Simulation summary

CrTl₂NaCl₆(112̄0) in P3̄m1, No. 164, 13.8 Å film | AM05 | computed band gap 1.51 eV
Ti2PtPd in Cmmm, neutral Ti vacancy, 32-atom cell | DFT-r2SCAN | mean outward shift of the defect site's first shell of neighbours -0.065 Å | largest shift of a host atom 0.245 Å